Calculated properties

## TiN(111), with a full layer of O in the places of the next N, and H on one O in three, carrying the product of O-H* + CoCp2 → O-Co(C5H5)* + CpH, H2 adsorbed, A = 0.93 nm² per cell
r²SCAN+rVV10 results
remark: not checked against measurements; the precursor's own reaction is doubtful
energy change on adsorption of the intact molecule (negative if bound): -0.10 eV